DFT results

crystal & space group & case & method & remark & result \\
\hline
orthorhombic perovskite BaTiO3 & - & neutral Ti-site vacancy (V(Ti)), -1.6% biaxial strain in the (001) plane, 30-atom supercell & GGA-PBEsol & - & cell spin magnetic moment 3.995 Bohr magnetons; maximum local spin moment 0.390 Bohr magnetons \\
trigonal GaAl2P2As & P3m1, No. 156 & Hg-on-Al substitution (Hg(Al)) (next to 3 As and 1 P), 1 in every 8 substituted & GGA-PBE & doubtful & cell spin magnetic moment 0.419 Bohr magnetons; maximum local spin moment 0.047 Bohr magnetons \\
tetragonal MgZn2Te3 & P-4m2, No. 115 & neutral Zn-site vacancy (V(Zn)) (site 2 of 2), supercell size: 24 atoms & GGA-PBEsol & doubtful & cell spin magnetic moment 0.295 Bohr magnetons; maximum local spin moment 0.048 Bohr magnetons \\
tetragonal CeO2 & I41/amd, No. 141 & neutral Ce-site vacancy (V(Ce)), supercell size: 30 atoms & r2SCAN+D3(BJ)-ATM & doubtful: the moment doesn't fit the electron count, so bands are partly filled on this k-mesh & cell spin magnetic moment 3.867 Bohr magnetons; maximum local spin moment 0.308 Bohr magnetons \\
tetragonal InAlN2 & I-42d, No. 122 & Pb-on-In substitution (Pb(In)), ε_biaxial = +1.2%, strain plane (001) in the ordered-cell basis, doping level 1/8 & GGA-PBEsol & doubtful & cell spin magnetic moment 0.107 Bohr magnetons; maximum local spin moment 0.017 Bohr magnetons \\
monoclinic Mg2SnSiN4 & C2, No. 5 & Al-on-Si substitution (Al(Si)), 1 in every 4 substituted & GGA-PBE & - & cell spin magnetic moment 1 Bohr magnetons; maximum local spin moment 0.173 Bohr magnetons \\
tetragonal LiInO2 & P4/nmm, No. 129 & Mn-on-Li substitution (Mn(Li)), ε_biaxial = +1.5%, strain plane (001) in the ordered-cell basis, Mn doping level 25% & GGA-PBEsol & doubtful: the moment doesn't fit the electron count, so bands are partly filled on this k-mesh & cell spin magnetic moment 4.927 Bohr magnetons; maximum local spin moment 4.632 Bohr magnetons \\
hexagonal RbSn2AsBr2 & P-6m2, No. 187 & S-on-Br substitution (S(Br)), 1 in every 8 substituted & GGA-PBE & doubtful & cell spin magnetic moment 0.000 Bohr magnetons; maximum local spin moment 0.000 Bohr magnetons \\
trigonal CdZnSSe & P3m1, No. 156 & P-on-Se substitution (P(Se)) (next to 3 Cd and 1 Zn), 1 in every 8 substituted & HSE & doubtful & cell spin magnetic moment 0.000 Bohr magnetons; maximum local spin moment 0.000 Bohr magnetons \\
tetragonal LiH2N & - & C-on-N substitution (C(N)), doped with 25% carbon & LDA & - & cell spin magnetic moment 1 Bohr magnetons; maximum local spin moment 0.389 Bohr magnetons \\
rhombohedral NaYS2 & R-3m, No. 166 & neutral Y-site vacancy (V(Y)), supercell size: 28 atoms & mBJ & - & cell spin magnetic moment 3 Bohr magnetons; maximum local spin moment 0.364 Bohr magnetons \\
CsNbWO6 & Imma & neutral W vacancy, 36-atom cell & r²SCAN & - & cell spin magnetic moment 6 Bohr magnetons; maximum local spin moment 0.698 Bohr magnetons \\
monoclinic Mg2Zn3S5 & Cm, No. 8 & neutral Zn-site vacancy (V(Zn)) (site 2 of 3), supercell size: 30 atoms & GGA-PBEsol & doubtful: the moment doesn't fit the electron count, so bands are partly filled on this k-mesh & cell spin magnetic moment 0.982 Bohr magnetons; maximum local spin moment 0.135 Bohr magnetons \\
trigonal Pd2AuInSn & P3m1, No. 156 & Fe-on-Pd substitution (Fe(Pd)) (next to 3 Au, 2 In, 3 Pd and 3 Sn), 1 in every 12 substituted & GGA-PBEsol & doubtful & cell spin magnetic moment 1.872 Bohr magnetons \\
monoclinic Ga5AlAs6 & P2, No. 3 & Fe-on-Ga substitution (Fe(Ga)) (site 2 of 3), 1 in every 10 substituted & AM05 & doubtful: the moment doesn't fit the electron count, so bands are partly filled on this k-mesh & cell spin magnetic moment 4.265 Bohr magnetons; maximum local spin moment 3.393 Bohr magnetons \\
rhombohedral Si3Ge7 & R3m, No. 160 & neutral native Si interstitial (Si(i)), supercell size: 40 atoms & GGA-PBEsol & doubtful & cell spin magnetic moment 0.193 Bohr magnetons; maximum local spin moment 0.030 Bohr magnetons \\
GaN & P63mc & neutral N interstitial, under +3.6% of biaxial strain in the (0001) plane, 36-atom cell & GGA-PBE & - & cell spin magnetic moment 1 Bohr magnetons; maximum local spin moment 0.277 Bohr magnetons \\
triclinic InGa7As8 & P1, No. 1 & neutral Ga-site vacancy (V(Ga)) (site 7 of 7), supercell size: 32 atoms & r²SCAN & doubtful & cell spin magnetic moment 0.347 Bohr magnetons; maximum local spin moment 0.046 Bohr magnetons \\
GaAl3P2As2 & Pm & Si substituting for Ga, 1 in 4 & GGA-PBEsol & doubtful: the cell isn't fully relaxed & cell spin magnetic moment 0.160 Bohr magnetons; maximum local spin moment 0.019 Bohr magnetons \\
InGa2N3 & P3m1 & Fe substituting for Ga (site 2 of 2), 1 in 8 & GGA-PBE & - & cell spin magnetic moment 5 Bohr magnetons; maximum local spin moment 3.626 Bohr magnetons \\
trigonal MgZnSSe & P3m1, No. 156 & Cl-on-S substitution (Cl(S)) (next to 4 Zn), 1 in every 12 substituted & GGA-PBE & doubtful & cell spin magnetic moment 0.481 Bohr magnetons; maximum local spin moment 0.017 Bohr magnetons \\
cubic BaZrO3 & Pm-3m, No. 221 & Bi-on-Zr substitution (Bi(Zr)), 1 in every 8 substituted & GGA-PBE & doubtful & cell spin magnetic moment 0.407 Bohr magnetons; maximum local spin moment 0.054 Bohr magnetons \\
Ge5SiN8 & I-4 & C substituting for N (next to 3 Ge), 1 in 16 & GGA-PBEsol & - & cell spin magnetic moment 1 Bohr magnetons; maximum local spin moment 0.397 Bohr magnetons \\
trigonal CdZn3S2Se2 & P3m1, No. 156 & P-on-S substitution (P(S)) (next to 4 Zn), 1 in every 8 substituted & GGA-PBE & doubtful & cell spin magnetic moment 0.190 Bohr magnetons; maximum local spin moment 0.020 Bohr magnetons \\